First-principles data

crystal	symmetry	theory	effective mass of electrons [m₀]
tetragonal ScSi₂NbO₈	#119	GGA-PBE	2.03